DFT results

Within r2SCAN meta-GGA, a vacant Ni site (VNi) in Al3 Ni1 (Pnma) (remark: this method missed its lab check on diffusion in compounds; a lower path may exist) is found to have an energy barrier for migration in the a direction, E_m of 2.72 eV, an E_a for diffusion ∥ a, including the formation energy, stoichiometric material at 300 °C of 3.84 eV, a migration barrier along c of 2.72 eV and an E_a of diffusion along [001], formation energy included, stoichiometric material at 300 °C of 3.84 eV.
A C atom (bonded to 3 H and C; one of 2 alike) of gaseous diethyl ether (Et2O) (isolated molecule) was studied in RPBE ΔSCF on r2SCAN+rVV10 geometries, where its C 1s BE (vs. E_vac, one-point calibration to experiment) equals 290.59 eV and its carbon 1s core-electron binding energy shift (ΔCEBE) from C bonded to 4 H in gaseous CH4 equals -0.25 eV.